## Pd15Cu4Ag (space group P4/mmm)
r2SCAN results
interband part of Im ε(ω) at a photon energy of 3 eV: 9.6
interband part of Im ε(ω) at a photon energy of 5 eV: 5.4

## monoclinic Li₂PbS₂Se₂Si (space group C2, No. 5)
r2SCAN results
calculated lowest direct bandgap: 2.34 eV
bandgap calculated with spin–orbit coupling (SOC): 1.45 eV

## trigonal GeMoO₆Ti (space group P3̄1c, No. 163)
HSE06 results
calculated bandgap energy: 1.58 eV

## tetragonal Cu₅InP (space group P4/mmm, No. 123)
r2SCAN results
Cu–P nearest-neighbor distance: 2.34 angstrom
nearest-neighbour Cu–Cu distance: 2.59 angstrom
Cu–In nearest-neighbor distance: 2.69 angstrom

## triclinic C₃₀H₂₆N₁₂S₂ (space group P1̄, No. 2)
r2SCAN+rVV10 shifted to the HSE06 gap results
principal refractive index at 589 nm (axis inclined 30° to c): 1.55
refractive index for 589 nm light polarised at an angle of 29° to the b-axis: 2.03
589 nm refractive index along an indicatrix axis inclined at 58° to a: 2.28

## Sc6In3Ga (space group P21/m)
r2SCAN results
plasma frequency: 1.65 eV
vF,rms: 1.86 ×10⁵ m/s
ρλ: 36.9 ×10⁻¹⁶ Ω m²
lowest free-carrier plasma energy: 1.50 eV
ħω_p (max): 1.84 eV
ρ0λ along the best axis: 30.1 ×10⁻¹⁶ Ω m²

## orthorhombic FeTiV (space group Amm2, No. 38)
r2SCAN results
highest spin moment in any atom-centred sphere: 2.15 μB

## orthorhombic Ga₂Ti₃V (space group Cmmm, No. 65)
r2SCAN results
avg. Im ε_inter for λ from 800 to 2500 nm: 33